Computed values

Calculations on an ordered monolayer of the carboxylic acid C3H6O2 (R-COOH → RCOO* + ½ H2, R = ethyl) on clean Ir(111) single-crystal surface (3.93 molecules per nm², 1 per cell) with optB88-vdW on rev-vdW-DF2 geometries (remark: this kind of calculation missed its lab check; such changes were mostly too negative; noisy by about 0.05 eV) yield a work function shift ΔΦ on coating of -1.98 eV.

With r2SCAN+rVV10, we obtain for a freestanding (111)-oriented cubic fluorite CeO2 (Fm-3m) film 5 cation layers thick (with 3 × (O replaced by NH) on each face per 51 Å² cell) (remark: not checked against measurements) a surface energy γ (mean of both faces, relative to the crystal and free NH3 and H2O at 0 K) of 2.3 J/m^2, an energy relative to the bulk cubic (fluorite, Fm-3m) phase and free NH3 and H2O at 0 K of 741.6 meV per cation and a reaction energy ΔE per replacement of O with NH on the pristine film, consuming NH3 and releasing H2O (negative if favourable) of 1.352 eV.

With harmonic transition-state theory on optB88-vdW//rev-vdW-DF2, we obtain for Ta(CH3)3Cl2* → Ta(CH3)3Cl* + Cl* on the Al-terminated Al3Ta(110) surface with 7.2 CH3/nm² preadsorbed (1.4 nm² cell) (remark: the same calculation in rev-vdW-DF2 missed its lab check on clean surfaces' barriers; the layer has a lower arrangement that the search missed; only an estimate, as no saddle converged; may be too fast, as any rise to the separated fragments isn't counted) a log10 k_fwd (s⁻¹) at 200 °C of -6.0, a log10 k_fwd (s⁻¹) at 300 °C of -2.9, a log10 k_fwd (s⁻¹) at 400 °C of -0.7 and a log10 of the reactive sticking coefficient at 300 °C, neglecting site blocking by the layer of -16.2.

With DFT-PBEsol, we obtain for the band of the Si-H stretch of SiH bonded to three C (4 modes per cell) at the reacting site after the step Si-H* + Hf(NMe2)4 → Si-Hf(NMe2)3* + HNMe2 on 4H-SiC(0001), with one H on each top Si atom (1.0 nm² cell) (remark: not checked against measurements; the product may have lower forms; rough, from few k-points) a total in-plane IR intensity per cell (both components added) of 31 km/mol.

With r2SCAN on HSE06 geometries, we obtain for an yttrium-for-hafnium substitution neighboring a hydrogen interstitial in hafnon (HfO4Si) (charge +1, spin 1/2, about C1 symmetry, nucleus: O with 1 Si at 1.60 Å and 2 Hf at 2.12 to 2.26 Å, 2.63 Å from the atom with the most spin) (remark: in a test radical the isotropic part was over 25% off the all-electron value) a ¹⁷O hyperfine coupling (Axx + Ayy + Azz)/3 of -4.77 MHz and a ¹⁷O anisotropic HFCC A_aniso (A∥ = A_iso + 2A_aniso) of -9.12 MHz.

Calculations on a sulfur-for-nitrogen substitution neighboring a missing aluminum atom in wurtzite AlN (P63mc) (net spin 3 μB at charge +1 and 2 μB at charge 0) with HISS (remark: the spin is unsure; this method missed its lab check) yield an E(+/0) - E_VBM of 2.08 eV and a donor ionization energy (+/0) of 4.54 eV.

Calculations on the etch step (*Ge)2(*GeH)Ge• + CH3F(g) → (*Ge)2(*GeH)GeF + CH3(g) (the dangling bond taking F from CH3F) on (2×1) Ge(100) with one hydrogen atom chemisorbed on each atom of the surface dimers (1.28 nm² cell) with r2SCAN+rVV10 (remark: its k-points omit Γ, so the gap may be too wide) yield a theoretical electronic band gap of the thin slab prior to the step, with surface states included of 0.75 eV, a theoretical electronic gap of the thin slab model at the TS geometry, counting surface states of 0.69 eV and a theoretical thin-slab band gap including surface states after the reaction step and removal of any gaseous product of 1.39 eV.

With PBEsol on HSE06 geometries, we obtain for a fluorine-for-oxygen substitution neighboring a gallium-for-hafnium substitution in HfO4Zr (Pc) (polar orthorhombic phase, Hf and Zr in alternate (001) planes, charge -1, spin 1/2, on the O site with 2 Hf and 1 Zr at a mean 2.11 Å, about C1 symmetry, nucleus: Zr with 7 O at 2.01 to 2.30 Å, 3.45 Å from the atom with the most spin) (remark: this charge is never the stable one; the sign means little, as η is near 1) a quadrupole interaction constant eQV_zz/h for zirconium-91 of 25.5 MHz.

With r2SCAN molecular dynamics, we obtain for the Si recoil in N2OSi2 (sinoite structure, axes c < b < a, bonded to 3 N and 1 O, 200-atom cell at 0 K, kicked along [-0.32 1 -0.84], 36° from pointing at a bonded neighbour, on a line that passes 1.0 Å from the O atom 3.6 Å ahead) (remark: not checked against measurements) an excess energy of the relaxed damaged cell over the undamaged cell following a recoil of 61.6 eV of 6.62 eV, an excess energy of the relaxed damaged cell over the undamaged cell following a recoil of 97.2 eV of 9.87 eV and an excess energy of the relaxed damaged cell over the undamaged cell following a recoil of 106 eV of 6.62 eV.

With optB88-vdW//rev-vdW-DF2, we obtain for the CH3Br* → CH3* + Br* step on ZrSi2(021) with Si termination and axes c < a < b (remark: not checked against measurements) a reaction energy relative to isolated adsorbed species, without coadsorbate interactions of -2.29 eV.

With DFT (r2SCAN), we obtain for Zr (P63/mmc) (in shear on (0001) along [2-1-10], other stresses relaxed) a strain along the plane normal under 1.4% shear of 0.0 %, a strain along the plane normal under 3.5% shear of 0.0 %, a strain along the plane normal under 7% shear of 0.1 %, a strain along the plane normal under 10.5% shear of 0.2 %, a strain along the plane normal under 14% shear of 0.3 % and a strain along the plane normal under 15.8% shear of 0.3 %.

With PBEsol on r2SCAN geometries, we obtain for Fe on Hf's site in HfN (Fm-3m) (rich limits set by the pure elements or spontaneous vacancies, ignoring other compounds) (remark: not checked against measurements) a solution energy of Fe under Hf-rich conditions, relative to bulk Fe of 3.15 eV and a solution energy of Fe under N-rich conditions, relative to bulk Fe of 1.25 eV.

With r2SCAN+rVV10 on r2SCAN geometries, we obtain for (111) cleavage with Sn replacing Cu atoms at the fracture plane in Cu (Fm-3m) (6.03 Sn per nm² or 1 per 3 primitive cells of the plane, neutral cell, cut between atomic planes 2.06 Å apart) (remark: the same calculation in r2SCAN missed its lab check) a segregation energy per Sn atom from the bulk to the relaxed fracture surface (negative for an embrittler) of -1.51 eV and a relative change in relaxed work of separation with respect to the pure crystal of -39.1 %.

Calculations on the removal of one surface atom as ZrF4(g) on OH-covered m-ZrO2(001) with 7.5 nm⁻² bridge-bonded OH, after one-for-one F-for-OH exchange of 5.6 OH nm⁻² (1.07 nm² cell) with RPBE//r2SCAN+rVV10 (remark: not checked against measurements; an upper bound) yield a lowest-energy removal cost among the sites examined, any ligands taken off the surface of 2.50 eV.

Calculations on oxygen vacancy near the a-Al2O3/a-InGa3Zn2O8 interface (0.7 Å into the amorphous Al2O3 from interface 1) with HISS (remark: one site in one model; one charge is only metastable; includes a wider rearrangement of the stack; an unsure charge correction; a lower structure may be missing; the same calculation in HSE06 missed its lab check) yield a thermodynamic transition level ε(+2/+1) relative to the valence band maximum of amorphous InGa3Zn2O8 of 5.99 eV and a thermodynamic transition level ε(+2/0) relative to the valence band maximum of amorphous InGa3Zn2O8 of 4.72 eV.

With r2SCAN+rVV10, we obtain for the reaction H(surface) + HCl(g) → Cl(surface) + H2(g) on diamond(100)-(2×1), with one H on each dimer atom, after replacing 11.9 H per nm² by Cl (1.01 nm² cell) (remark: this method missed its lab check on metals) an average reaction energy from zero to this coverage of 1.50 eV and an interval-averaged reaction energy (coverage from 7.9/nm² to the current coverage) of 3.04 eV.

Calculations on ClF3 adsorbed on amorphous HfO2 with 6.7 F per nm² (coverage 0.84 per nm², intact) with rev-vdW-DF2//r2SCAN+rVV10 (remark: not checked against measurements; partly dissociated, with a bond stretched by over 18%; one small patch, and a learned potential made the glass; the surface is metastable, as it has a lower form; at best metastable, as a reacted form is lower in r2SCAN+rVV10) yield a binding energy to the surface (negative if bound) of -1.03 eV.

With DFT (r2SCAN), we obtain for an In atom (bonded to 5 O; 3.60 Å from the defect) at interstitial H (charge -1; as H on metal; nearest metals In at 1.8 Å, In at 2.1 Å, Ga at 2.7 Å, In at 3.2 Å and Ga at 3.4 Å) in amorphous In-Ga oxide (In:Ga = 1:1) (remark: not checked against measurements; a learned potential made the glass; usually not the lowest form at this charge; includes a lasting rearrangement of the glass; without the cell's charged background, about 0.2 eV higher per unit of positive charge; with the core hole its sign may differ) a ΔEB(In 1s, initial state) with respect to the pristine-film In average of 0.38 eV and a ΔEB(In 1s, initial state) with respect to the same site in the defect-free cell of 0.39 eV.

With rev-vdW-DF2, we obtain for ring fragment cyclo[C(CHCH2)CHCHCHCH] adsorbed on the Al-terminated Ni2Al3(10-11) facet (remark: this method missed its lab check) an energy of formation from CH4(g) and H2(g) of 5.70 eV.

Calculations on polar Pca2₁ ZrO2 with cation-site fractions of 9.38% La and 9.38% V (stress-free, one quasi-random Zr26La3V3O64 cell, single domain, axis 1 the long one and 3 along the polarization as counted from fluorite) with r2SCAN+rVV10 (remark: not checked against measurements; the polar phase is strongly distorted) yield a piezoelectric tensor element e33 of -1.69 C/m², a piezoelectric tensor element e31 of -3.62 C/m², a piezoelectric tensor element e32 of -2.78 C/m², a piezoelectric tensor element e15 of -0.37 C/m² and a piezoelectric tensor element e24 of 0.98 C/m².

Calculations on the reaction O-SbCl2* + Sb(SiMe3)3 → O-SbCl(Sb(SiMe3)2)* + SiMe3Cl (ligand swap with a co-reactant; following O-H* + SbCl3 → O-SbCl2* + HCl; the grafted Sb is bonded to one O of the surface) on α-cristobalite SiO2(101) terminated by 4.9 non-geminal single silanol groups per nm² (1.63 nm² cell) with ωB97M-V//r2SCAN+rVV10 (remark: not checked against measurements) yield an adsorption energy before reaction (negative if bound) of -1.02 eV, an E(separated products) − E(separated reactants) of -1.05 eV, an energy change from separated reactants to products still adsorbed on the surface of -1.80 eV and an E_des (product) of 0.75 eV.

With BEEF-vdW on rescaled rev-vdW-DF2 geometries, we obtain for O absorbed interstitially below the ferromagnetic Ni(111) surface (the most weakly bound atom of an adsorbed layer of 4.2 O atoms/nm² (2 per cell), with the others left on the surface, most stable site 2.15 to 4.3 Å deep) (remark: the same calculation in rev-vdW-DF2 missed its lab check on pure metals) an energy relative to the O adatom of 2.65 eV.

Calculations on Al on Ga's site near the interface of pseudomorphic Al0.25Ga0.75N on GaN(0001) (1.6 Å into the GaN from interface 2, the N face, (000-1), of GaN against Al0.25Ga0.75N, at a site bonded to 4 N) with hybrid DFT (HSE06) (remark: one site in one model; shallow levels aren't counted) yield a thermodynamically stable charge state for all Fermi levels in the GaN gap of 0.00 e.

With PBEsol ΔSCF on r2SCAN+rVV10 geometries, we obtain for a surface Al atom (bonded to 5 O, and to Cl of the adsorbate; 1.6 Å below the adsorbate-free surface's top heavy atom) beside reacted SiMe3Cl (split into C3H9Si (on O) and Cl (on Al)) on hydroxylated α-Al2O3(1-102), with 4.1 terminal OH and 4.1 bridging OH per nm² (coverage 0.82 per nm²) (remark: its lab check passed, but had no case like this; other products may be lower) an Al 2p3/2 binding energy shift relative to the substrate peak of 0.23 eV.